According to r2SCAN+rVV10, the reaction [CH3S]* + HfCl4 → Cl* + [CH3S]HfCl3 at a full inhibitor layer of methanethiol (bound by MeSH + OH* → CH3S* + H2O; 3.3 per nm²), less one molecule per cell, on a-HfO₂ with a surface OH coverage of 6.7 per nm² (surface cell area 1.19 nm²) (remark: not checked against measurements; in the adsorbed product the ligand only bridges to the surface; one patch of a glass that a learned potential made) has a reaction energy to the adsorbed products, relative to the separated reactants of -1.50 eV.
According to transition-state theory on HSE06-D3(BJ)//r2SCAN+rVV10, the reaction O-H* + RuCp2 → O-Ru(C5H5)* + CpH (RuCp2 = bis(cyclopentadienyl)ruthenium) on amorphous Si2N2O with 1.7 NH2, 3.4 OH and 3.4 NH per nm² (1.18 nm² cell, gas at 10 Pa) (remark: not checked against measurements; its edge-sharing tetrahedra may be unusually reactive; one patch of a glass that a learned potential made; the slab has a lower form) has an Arrhenius-form activation energy for release of the gaseous product from the surface at 250 °C of 1.41 eV and a log10 of the desorption rate constant of the gaseous product in s⁻¹ at 250 °C of 5.3.
At the transition-state theory on r2SCAN+rVV10 (no better than guessing on published processes) level, the initial uptake of bis(cyclopentadienyl)nickel with no inhibitor on H-terminated Si(100)-(2×1) (one H per dimer atom) vs. a-SiO₂ (4.1 OH/nm²) (at 10 Pa precursor) (remark: this method missed its lab check on sticking probabilities; first steps on ideal surfaces, not a film's selectivity; one patch of a glass that a learned potential made; the slab has a lower form; this approach missed its lab check on selectivity) shows a base-10 logarithm of the ratio of uptake rates on H-passivated Si versus SiO₂ at 150 °C of -3.3, a base-10 logarithm of the ratio of uptake rates on H-passivated Si versus SiO₂ at 250 °C of -2.8 and a base-10 logarithm of the ratio of uptake rates on H-passivated Si versus SiO₂ at 350 °C of -2.5.
At the optB88-vdW//r2SCAN+rVV10 level, an inhibitor layer of (dimethylamino)trimethylsilane (bound by SiMe3(NMe2) → SiC5H14N* + ½ H2) on clean distorted cubic-phase TaN(100) (surface cell area 1.54 nm²) (remark: r2SCAN+rVV10 missed its lab check on layers' densities and losses; its electronic state is in doubt) shows a ΔE per molecule added, θ = 0 → 0.6 nm⁻² of -1.85 eV.
At the transition-state theory on rev-vdW-DF2//r2SCAN+rVV10 (no better than guessing on published processes) level, the initial uptake of MoF6 with no inhibitor on Mo(110), with half a layer of O in threefold hollows (2×1) versus amorphous Si3N4 with 4.3 NH2 and 4.3 NH per nm² (at 10 Pa precursor) (remark: this method missed its lab check on sticking probabilities; first steps on ideal surfaces, not a film's selectivity; one patch of a glass that a learned potential made; the slab has a lower form; this approach missed its lab check on selectivity; uptake on O-covered Mo may be too high) shows a log10 of the uptake rate on Mo covered with O relative to that on Si₃N₄, 250 °C of 2.2.
According to transition-state theory on ωB97M-V//r2SCAN+rVV10, bis(ethylcyclopentadienyl)ruthenium adsorbed on a full inhibitor layer of 1,2-ethanedithiol (bound by ethanedithiol + NH2* → C2H5S2* + NH3; 3.4 per nm²), less one molecule per cell, on NH₂/NH-terminated amorphous Si₃N₄ (4.3 NH₂/nm², 4.3 NH/nm²) (surface cell area 1.16 nm²) (remark: not checked against measurements; one patch of a glass that a learned potential made; the reference layer relaxed to a lower form; the slab has a lower form; with estimated vibrations) has an Arrhenius activation energy of molecular desorption at 250 °C of 0.85 eV, a lg(k_des/s⁻¹), molecular desorption, T = 150 °C of 8.1, a lg(k_des/s⁻¹), molecular desorption, T = 250 °C of 10.0 and a lg(k_des/s⁻¹), molecular desorption, T = 350 °C of 11.3.
At the transition-state theory on rev-vdW-DF2//r2SCAN+rVV10 level, the reaction [C6H5N]H* + Hf(NMe2)4 → [C6H5N]Hf(NMe2)3* + HNMe2 (Hf(NMe2)4 = tetrakis(dimethylamido)hafnium) at a full inhibitor layer of aniline (bound by aniline → C6H6N* + H*; 2.7 per nm²), less one molecule per cell, on bare NiSi(010), in the setting Pnma, whose b is the shortest axis (1.13 nm² cell, gas at 10 Pa) (remark: not checked against measurements; the slab has a lower form; with estimated vibrations) shows an activation energy of the reaction from the adsorbed state, from the local Arrhenius slope at 250 °C of 0.54 eV, a log10[k(250 °C)/s⁻¹] for the adsorbed precursor state reacting of 3.0, a log10 kr (reverse reaction, kr in s⁻¹) at 250 °C of 5.7 and a decadic logarithm of the reaction probability per incident molecule at 250 °C of -7.6.
At the optB88-vdW//r2SCAN+rVV10 level, H2 adsorbed on amorphous WO3 with 4.1 OH per nm² (a model of tungsten's native oxide), carrying the product of O-H* + Ru(EtCp)(dmpd) → O-Ru(EtCp)* + Hdmpd (1.46 nm² cell) (remark: not checked against measurements; one patch of a glass that a learned potential made; the precursor's own reaction is doubtful) shows a molecular adsorption energy (negative if bound) of -0.35 eV.
According to transition-state theory on r2SCAN+rVV10, MoO2Cl2 adsorbed on a full inhibitor layer of aniline (bound by aniline → C6H6N* + ½ H2; 3.0 per nm²), less one molecule per cell, on bare (111) face of rhodium (surface cell area 0.99 nm²) (remark: not checked against measurements; r2SCAN+rVV10's magnetism here may be an artefact; with estimated vibrations) has an Arrhenius activation energy of molecular desorption at 400 °C of 2.64 eV, a log10(A_des / s⁻¹) for molecular desorption at 400 °C of 17.1, a lg(k_des/s⁻¹), molecular desorption, T = 250 °C of -8.4, a lg(k_des/s⁻¹), molecular desorption, T = 400 °C of -2.7 and a lg(k_des/s⁻¹), molecular desorption, T = 550 °C of 0.9.
At the transition-state theory on r2SCAN+rVV10 level, HfCl4 adsorbed on a full inhibitor layer of thiophene (bound by thiophene → C4H3S* + ½ H2; 4.7 per nm²) on bare (111) face of copper (1.48 nm² periodic slab, gas held at 10 Pa) (remark: not checked against measurements; with estimated vibrations) shows a log10 θ_mol,eq (fractional, non-reactive) at 250 °C of -8.1.
According to transition-state theory on r2SCAN+rVV10, the reaction [C6H6N]* + TiI4 → I* + [C6H6N]TiI3* at a full inhibitor layer of aniline (bound by aniline → C6H6N* + ½ H2; 4.5 per nm²), less one molecule per cell, on bare TiN(100) slab (1.78 nm² periodic slab, gas held at 10 Pa) (remark: not checked against measurements; a product has no bond to the surface, and might desorb; other bonds change too; the product can fall back, so it assumes a further step that takes 1 s; with estimated vibrations) has a log10 of the net rate per site in s⁻¹ at 250 °C, for this reaction in the absence of competing ones of -8.4, a log10 of the net rate per site in s⁻¹ at 400 °C, for this reaction in the absence of competing ones of -9.6 and a log10 of the net rate per site in s⁻¹ at 550 °C, for this reaction in the absence of competing ones of -10.3.
According to transition-state theory on rev-vdW-DF2//r2SCAN+rVV10, bis(1-dimethylamino-2-propoxo)nickel adsorbed on bare (0001) face of ruthenium (1.57 nm² periodic slab, gas held at 10 Pa) (remark: this method missed its lab check on desorption; the adsorbed molecule has a nearly broken bond) has a log10 θ_mol,eq (fractional, non-reactive) at 250 °C of 0.0.
According to r2SCAN+rVV10, the reaction RuCp2 → C10H9Ru* + H* (by C-H scission; RuCp2 = bis(cyclopentadienyl)ruthenium) on bare TiC(100) (1.21 nm² cell) has a dTS(C–H) of the bond cleaved in the reaction of 1.55 Å, a lower bound on the saddle-point imaginary frequency of 1062 1/cm and a zero-point correction to the TS energy referenced to the separated reactants of -0.16 eV.
According to HSE06-D3(BJ)//r2SCAN+rVV10, tricarbonyl(trimethylenemethane)ruthenium adsorbed on a full inhibitor layer of (dimethylamino)dimethyl(3,3,3-trifluoropropyl)silane (bound by SiMe2(C2H4CF3)(NMe2) + H* → SiC5H10F3* + C2H7N; 2.1 per nm²) on a-SiO₂ with a surface OH coverage of 4.1 per nm² (surface cell area 1.45 nm²) (remark: not checked against measurements; one patch of a glass that a learned potential made; the slab has a lower form) has a molecular adsorption energy (negative if bound) of -0.57 eV.
At the transition-state theory on rev-vdW-DF2//r2SCAN+rVV10 level, the reaction Ru(C5H5)Et(CO)* + H2 → RuHEt(CO)* + CpH on AlN(0001), with NH2 on three in four of the top Al atoms and NH3 on the rest, carrying the product of RuCpEt(CO)2 → Ru(C5H5)Et(CO)* + CO (1.00 nm² cell, gas at 10 Pa) (remark: not checked against measurements; the polar slab has an unscreened field; the precursor's own reaction is doubtful; with estimated vibrations) shows a log10[k(250 °C)/s⁻¹] for the adsorbed precursor state reacting of 1.6.
At the rev-vdW-DF2//r2SCAN+rVV10 level, the reaction O-[C3H9Si]* + HfCl4 → O-HfCl3* + [C3H9Si]Cl at a full inhibitor layer of (dimethylamino)trimethylsilane (bound by SiMe3(NMe2) + H* → SiC3H9* + C2H7N; 3.3 per nm²), less one molecule per cell, on Si₀.₅Ge₀.₅(100):OH,H with OH on Si and H on Ge in each dimer, alternating sides along the row (surface cell area 1.22 nm²) (remark: not checked against measurements; one random arrangement of the alloy) shows a ΔETS (vs. separated reactants) of 1.24 eV, a ΔE‡ (from the adsorbed state) of 2.12 eV, a reaction energy to the adsorbed products, relative to the separated reactants of 0.31 eV and a reaction energy from the separated reactants to the separated products of -0.03 eV.
At the transition-state theory on optB88-vdW//r2SCAN+rVV10 level, the reaction Mo(CO)6 → Mo(CO)5* + CO* at a full inhibitor layer of aniline (bound by aniline → C6H6N* + ½ H2; 2.7 per nm²), less one molecule per cell, on bare W(110) (1.48 nm² cell, gas at 10 Pa) (remark: not checked against measurements; an upper limit; other bonds change too; with estimated vibrations) shows a log10 of the net rate per site in s⁻¹ at 150 °C, for this reaction in the absence of competing ones of 4.2, a log10 of the net rate per site in s⁻¹ at 250 °C, for this reaction in the absence of competing ones of 4.2 and a log10 of the net rate per site in s⁻¹ at 350 °C, for this reaction in the absence of competing ones of 4.1.
According to transition-state theory on ωB97M-V//r2SCAN+rVV10, H2O adsorbed on a full inhibitor layer of ethanol (bound by EtOH + OH* → C2H5O* + H2O; 4.5 per nm²) on hydroxylated m-ZrO₂(1̄11), bridging OH coverage 4.5 nm⁻² (1.33 nm² periodic slab, gas held at 10 Pa) (remark: r2SCAN+rVV10 missed its lab check on layers' densities and losses) has a log10 θ_mol,eq (fractional, non-reactive) at 250 °C of -1.1.
According to optB88-vdW//r2SCAN+rVV10, the reaction [C2H5O]* + Ru(tmm)(CO)3 → [C2H5O]Ru(tmm)(CO)2* + CO (Ru(tmm)(CO)3 = tricarbonyl(trimethylenemethane)ruthenium) at a full inhibitor layer of ethanol (bound by EtOH + OH* → C2H5O* + H2O; 5.7 per nm²), less one molecule per cell, on Co native oxide surface model: wurtzite CoO(0001), 5.7 OH/nm², all bridging (surface cell area 1.40 nm²) (remark: not checked against measurements; from a constrained structure, not a true saddle; other bonds change too; this method nearly closes the oxide's gap) has a ΔETS (vs. separated reactants) of 2.72 eV and a ΔE‡ (from the adsorbed state) of 3.20 eV.
According to transition-state theory on HSE06-D3(BJ)//r2SCAN+rVV10, the reaction O-[C5H13O2Si]* + HfCl4 → O-HfCl3* + [C5H13O2Si]Cl* at a full inhibitor layer of trimethoxy(propyl)silane (bound by Si(nPr)(OMe)3 + H* → SiC5H13O2* + CH4O; 2.0 per nm²) on a-TiO₂ with a surface OH coverage of 4.1 per nm² (1.46 nm² periodic slab, gas held at 10 Pa) (remark: not checked against measurements; from a constrained structure, not a true saddle; one patch of a glass that a learned potential made; the top may be a constrained point on the way into the layer; with estimated vibrations) has a log10[k(250 °C)/s⁻¹] for the adsorbed precursor state reacting of 4.1.
According to transition-state theory on rev-vdW-DF2//r2SCAN+rVV10, the reaction Hf(NMe2)4 → Hf(NMe2)3* + NMe2* (Hf(NMe2)4 = tetrakis(dimethylamido)hafnium) at a full inhibitor layer of aniline (bound by aniline → C6H6N* + ½ H2; 3.4 per nm²) on bare W-terminated (0001) WC (0.88 nm² periodic slab, gas held at 10 Pa) (remark: not checked against measurements; crowded by its periodic images; from a constrained structure, not a true saddle; the final products' energy is unknown; the layer has a lower form; with estimated vibrations) has a log10 of the net rate per site in s⁻¹ at 150 °C, for this reaction in the absence of competing ones of -75.1, a log10 of the net rate per site in s⁻¹ at 250 °C, for this reaction in the absence of competing ones of -62.1 and a log10 of the net rate per site in s⁻¹ at 350 °C, for this reaction in the absence of competing ones of -53.2.
At the optB88-vdW//r2SCAN+rVV10 level, the reaction O-H* + GaCl3 → O-GaCl2* + HCl at a full inhibitor layer of aniline (bound by aniline + OH* → C6H6N* + H2O; 4.5 per nm²) on a-Al₂O₃ with a surface OH coverage of 7.2 per nm² (surface cell area 1.11 nm²) (remark: not checked against measurements; one patch of a glass that a learned potential made; the slab has a lower form) shows a reaction energy to the adsorbed products, relative to the separated reactants of 0.10 eV and a reaction energy from the separated reactants to the separated products of -0.33 eV.
At the transition-state theory on ωB97M-V//r2SCAN+rVV10 level, the reaction Ru(tmm)(CO)3 → Ru(tmm)(CO)2* + CO (Ru(tmm)(CO)3 = tricarbonyl(trimethylenemethane)ruthenium) at a full inhibitor layer of (dimethylamino)trimethylsilane (bound by SiMe3(NMe2) + H* → SiC3H9* + C2H7N; 2.8 per nm²), less one molecule per cell, on hydroxyl-covered wurtzite ZnO(0001) (bridging OH coverage 5.6 nm⁻²) (1.44 nm² periodic slab, gas held at 10 Pa) (remark: not checked against measurements; from a constrained structure, not a true saddle; the polar slab has an unscreened field; with estimated vibrations) shows a log10 of the net rate per site in s⁻¹ at 150 °C, for this reaction in the absence of competing ones of -12.4, a log10 of the net rate per site in s⁻¹ at 250 °C, for this reaction in the absence of competing ones of -10.3 and a log10 of the net rate per site in s⁻¹ at 350 °C, for this reaction in the absence of competing ones of -8.8.
At the r2SCAN+rVV10 level, the reaction O-H* + MoCl5 → O-MoCl4* + HCl at a full inhibitor layer of (dimethylamino)trimethylsilane (bound by SiMe3(NMe2) + H* → SiC3H9* + C2H7N; 3.4 per nm²), less one molecule per cell, on (2×1)-reconstructed Si(100) with each dimer capped by one OH and one H (OH groups all on the same side of the row) (surface cell area 1.18 nm²) (remark: not checked against measurements) shows a reaction energy to the adsorbed products, relative to the separated reactants of -0.91 eV and a reaction energy from the separated reactants to the separated products of -0.63 eV.
At the transition-state theory on rev-vdW-DF2//r2SCAN+rVV10 level, MoCl5 adsorbed on 2×1-reconstructed Ge(100) with both atoms of each dimer terminated by one H apiece (surface cell area 1.28 nm²) (remark: not checked against measurements; an electron probably moves on adsorption) shows an Arrhenius activation energy of molecular desorption at 250 °C of 0.76 eV, a lg(k_des/s⁻¹), molecular desorption, T = 150 °C of 7.9, a lg(k_des/s⁻¹), molecular desorption, T = 250 °C of 9.6, a lg(k_des/s⁻¹), molecular desorption, T = 350 °C of 10.8 and a lg(k_des/s⁻¹), molecular desorption, T = 450 °C of 11.6.
At the HSE06-D3(BJ)//r2SCAN+rVV10 level, the reaction Ru(C6H6)(chd·H)* + H2 → Ru(chd·H)(H2)* + C6H6 on amorphous MoO3 with 4.1 OH per nm² (a model of molybdenum's native oxide), carrying the product of O-H* + Ru(C6H6)(chd) → O-Ru(C6H6)(chd·H)* (surface cell area 1.46 nm²) (remark: not checked against measurements; one patch of a glass that a learned potential made; the precursor's own reaction is doubtful) shows a reaction energy from the separated reactants to the separated products of 1.30 eV.
According to transition-state theory on optB88-vdW//r2SCAN+rVV10, tetrakis(dimethylamido)hafnium adsorbed on bare (110) face of tantalum (1.23 nm² periodic slab, gas held at 10 Pa) (remark: not checked against measurements) has a log10 θ_mol,eq (fractional, non-reactive) at 250 °C of 0.0.
According to transition-state theory on HSE06-D3(BJ)//r2SCAN+rVV10, the reaction Si-H* + MoF6 → Si-F* + MoHF5 on SiC (4H polytype, (0001) surface, one H bound to each top Si) (0.98 nm² periodic slab, gas held at 10 Pa) (remark: r2SCAN+rVV10 missed its lab check on sticking probabilities; on the hexagonally stacked one of this polytype's two terraces) has a log10 kr (reverse reaction, kr in s⁻¹) at 250 °C of -4.3 and a decadic logarithm of the reaction probability per incident molecule at 250 °C of -14.8.
At the transition-state theory on optB88-vdW//r2SCAN+rVV10 level, the reaction Co(CO)2(C5H4)* + H2 → Co(CO)(C5H4)(H2)* + CO (with the co-reactant's H-H bond parted) on Cu2O(100) with 5.6 bridging OH per nm² (a model of copper's native oxide), carrying the product of CoCp(CO)2 → C7H4CoO2* + H* (by C-H scission) (1.43 nm² periodic slab, gas held at 10 Pa) (remark: not checked against measurements; the precursor's own reaction is doubtful; with estimated vibrations) shows an Arrhenius-form activation energy for release of the gaseous product from the surface at 250 °C of 0.18 eV and a log10 of the desorption rate constant of the gaseous product in s⁻¹ at 250 °C of 12.4.
According to optB88-vdW//r2SCAN+rVV10, the reaction Ru(tmm)(CO)3 → Ru(tmm)(CO)2* + CO* (Ru(tmm)(CO)3 = tricarbonyl(trimethylenemethane)ruthenium) at a full inhibitor layer of trimethoxy(propyl)silane (bound by Si(nPr)(OMe)3 → SiC6H15O3* + ½ H2; 1.4 per nm²) on bare (0001) face of cobalt (surface cell area 1.47 nm²) (remark: not checked against measurements; from a constrained structure, not a true saddle; the inhibitors move aside, over an unknown barrier) has a ΔETS (vs. separated reactants) of -2.34 eV.
According to transition-state theory on optB88-vdW//r2SCAN+rVV10, the reaction Mo(NtBu)2(NMe2)2 → C12H29MoN4* + H* (by C-H scission; Mo(NtBu)2(NMe2)2 = bis(tert-butylimido)bis(dimethylamido)molybdenum) on amorphous RuO₂ film on Ru(0001) bearing 3.8 OH/nm² (model of the native oxide on Ru) (1.57 nm² periodic slab, gas held at 10 Pa) (remark: r2SCAN+rVV10 missed its lab check on sticking probabilities; includes a change of the surface's moments; its electronic state is in doubt; one patch of a glass that a learned potential made; the product can fall back, so it assumes a further step that takes 1 s; with estimated vibrations) has a log10 of the net rate per site in s⁻¹ at 150 °C, for this reaction in the absence of competing ones of -5.1, a log10 of the net rate per site in s⁻¹ at 250 °C, for this reaction in the absence of competing ones of -4.2, a log10 of the net rate per site in s⁻¹ at 350 °C, for this reaction in the absence of competing ones of -3.6 and a log10 of the net rate per site in s⁻¹ at 450 °C, for this reaction in the absence of competing ones of -3.2.